DFT results

MgSnO₂ (space group P2₁/m), under +3.6% shear between [001] and [010] by r²SCAN+D3(BJ) -> energy difference ΔE with respect to the unstrained lattice 3.998 meV per atom, τ 2.284 GPa
KBiRu₂O₆ (space group Imm2), under uniaxial strain of -4.5% in the [001] direction, other dimensions fixed by SevenNet-l3i5 (machine-learned potential) -> energy difference ΔE with respect to the unstrained lattice 18.49 meV per atom, stress along the uniaxial loading direction (positive for tension) -11.37 GPa
zinc-blende CdS (space group F-43m), +1% uniaxial strain along [111] by AM05 -> energy difference ΔE with respect to the unstrained lattice 0.543 meV per atom, stress along the uniaxial loading direction (positive for tension) 0.699 GPa
SnGe (space group Fmmm), under +1.2% shear between [100] and [010] by CHGNet 0.3.0 (machine-learned potential) (remark: doubtful: it relaxed to a cell whose proportions differ from the given one's by over 8%) -> energy difference ΔE with respect to the unstrained lattice -1.873 meV per atom, τ -0.140 GPa
Nb₂WMo₃ (space group Cmm2), (001) biaxial strain, ε = -3% by SevenNet-l3i5 (machine-learned potential) -> energy difference ΔE with respect to the unstrained lattice 24.77 meV per atom, direction-averaged in-plane stress σip (positive for tension) -8.908 GPa
IrO2 (space group P42/mnm), -1.5% biaxial strain in the (001) plane by MACE-MPA-0 (machine-learned potential) -> energy difference ΔE with respect to the unstrained lattice 6.331 meV per atom, direction-averaged in-plane stress σip (positive for tension) -6.289 GPa
gallium arsenide, (001) plane strained biaxially by -3%, remaining dimensions unchanged by bond-order (force field) -> energy difference ΔE with respect to the unstrained lattice 23.19 meV per atom, direction-averaged in-plane stress σip (positive for tension) -5.777 GPa
pyrochlore indium germanate, (110) biaxial strain, ε = +0.5% by DFT (PBE) -> energy difference ΔE with respect to the unstrained lattice 0.515 meV per atom, direction-averaged in-plane stress σip (positive for tension) 1.455 GPa
TaNbRu6 (space group P4/mmm), +1.5% uniaxial strain along [100], other dimensions held by DFT (PBEsol) (remark: doubtful) -> energy difference ΔE with respect to the unstrained lattice 3.715 meV per atom
Zn₅Se₂Te₃ (space group R3m), (0001) plane strained biaxially by -3.6%, remaining dimensions unchanged by Stillinger-Weber (force field) -> energy difference ΔE with respect to the unstrained lattice 48.86 meV per atom, direction-averaged in-plane stress σip (positive for tension) -9.752 GPa
CoAuSn₈ (space group C222), under uniaxial strain of -3% in the [100] direction, other dimensions fixed by SevenNet-0 (machine-learned potential) -> energy difference ΔE with respect to the unstrained lattice 5.657 meV per atom, stress along the uniaxial loading direction (positive for tension) -2.515 GPa
Pb₃CdS₄ (space group Pmmm), (001) biaxial strain, ε = -1% by SevenNet-0 (machine-learned potential) -> energy difference ΔE with respect to the unstrained lattice 1.434 meV per atom, direction-averaged in-plane stress σip (positive for tension) -0.907 GPa
ScBiAl2O6 (space group R3), +1.6% uniaxial strain along [0001] by MACE-MPA-0 (machine-learned potential) -> energy difference ΔE with respect to the unstrained lattice 1.629 meV per atom, stress along the uniaxial loading direction (positive for tension) 3.023 GPa
Ba3ZrTi2O9 (space group Pmm2), +2% uniaxial strain along [001] by MACE-MPA-0 (machine-learned potential) -> energy difference ΔE with respect to the unstrained lattice 1.834 meV per atom, stress along the uniaxial loading direction (positive for tension) 1.943 GPa
CuZr (space group Cm), (010) plane strained biaxially by +2%, remaining dimensions unchanged by EAM (force field) (remark: doubtful: it relaxed to a cell whose proportions differ from the given one's by over 8%) -> energy difference ΔE with respect to the unstrained lattice 9.941 meV per atom, direction-averaged in-plane stress σip (positive for tension) 4.300 GPa
Mg₅Zn₃O₈ (space group R3m), (0001) biaxial strain, ε = +1% by DFT (PBE) -> energy difference ΔE with respect to the unstrained lattice 1.966 meV per atom, direction-averaged in-plane stress σip (positive for tension) 3.430 GPa